First-principles data

Rh_3 supported on Si(100)(2×1)-F, two F per dimer (one on each dimer atom) (putative global minimum, including any reaction with the surface) was studied in r2SCAN+rVV10 (remark: this method missed its lab check; an atom lies within the surface; may include a change of the surface itself; it reacts with the surface, and a lower structure may well be missing), where its per-atom dissociation energy of the supported cluster into isolated adatoms equals 0.40 eV. Within r2SCAN+rVV10, Mo_3 on TiN(111):F, with F in all sites of the next N layer (lowest-energy isomer identified, without surface reaction) (remark: this method missed its lab check; rests on an intact structure that is metastable against reacting with the surface; an idealized termination) is found to have a per-atom dissociation energy of the supported cluster into isolated adatoms of 1.62 eV, a detachment energy of one atom to an isolated adatom of 2.27 eV, an E_form per atom (vs. bulk metal) of 4.17 eV and a mean adsorption energy per atom relative to free atoms (positive = exothermic) of 1.82 eV. a 6-atom Rh cluster on α-cristobalite SiO2(101) with 4.9 single silanols per nm² (lowest form found, unreacted with the surface) was studied in rev-vdW-DF2 (remark: the same calculation in r2SCAN+rVV10 missed its lab check; may include a change of the surface itself), where its per-atom dissociation energy of the supported cluster into isolated adatoms equals 2.08 eV, its E_form per atom (vs. bulk metal) equals 2.60 eV and its mean adsorption energy per atom relative to free atoms (positive = exothermic) equals 3.51 eV.